Calculated properties

OH-terminated monoclinic HfO2(-111) (2.3 terminal and 2.3 bridging OH nm⁻²), bis(cyclopentadienyl)ruthenium adsorbed, supercell area 1.31 nm², p_gas = 10 Pa
functional: transition-state theory on ωB97M-V//r2SCAN+rVV10
remark: not checked against measurements; the reference surface relaxed to a lower form
log10 of the equilibrium fractional coverage of the molecular (non-dissociated) precursor state at 250 °C, ignoring its reactions: -4.5

Cu(111) (clean surface), reaction Ru(tmm)(CO)3 → Ru(tmm)(CO)2* + CO* (Ru(tmm)(CO)3 = tricarbonyl(trimethylenemethane)ruthenium) at a full inhibitor layer of pivalic acid (bound by tBuCOOH → C5H9O2* + ½ H2; 3.4 per nm²), supercell area 1.48 nm², p_gas = 10 Pa
functional: transition-state theory on optB88-vdW//r2SCAN+rVV10
remark: not checked against measurements; an unconfirmed saddle; the inhibitors move aside, over an unknown barrier; with estimated vibrations
log10 of the first-order rate constant for reaction of the adsorbed species, in s⁻¹, at 250 °C: -14.6
log kb (base 10, backward reaction, s⁻¹) at 250 °C: 1.1
log10 of the forward rate per site in s⁻¹ at 250 °C, ignoring the reverse reaction: -23.3

TiN(111) + 1 ML O (next-layer N sites) + 1/3 ML H (on O), reaction CoCp(CO)2 → Co(C5H5)(CO)* + CO (CoCp(CO)2 = dicarbonyl(cyclopentadienyl)cobalt), surface cell area 0.93 nm²
functional: r2SCAN+rVV10
length of the new Co-O bond in the product: 1.96 Å

Ru(0001) (clean surface), reaction AlH3(NMe3) → AlH2(NMe3)* + H* (AlH3(NMe3) = trihydrido(trimethylamine)aluminium) at a full inhibitor layer of butanethiol (bound by BuSH → C4H9S* + ½ H2; 5.7 per nm²), supercell area 1.57 nm², p_gas = 10 Pa
functional: transition-state theory on rev-vdW-DF2//r2SCAN+rVV10
remark: not checked against measurements; from a constrained structure, not a true saddle; other bonds change too; the inhibitors move aside, over an unknown barrier; the top may be a constrained point on the way into the layer; with estimated vibrations
log10(r_net / s⁻¹) per site at 150 °C, competing reactions neglected: -28.2
log10(r_net / s⁻¹) per site at 250 °C, competing reactions neglected: -22.9
log10(r_net / s⁻¹) per site at 350 °C, competing reactions neglected: -19.2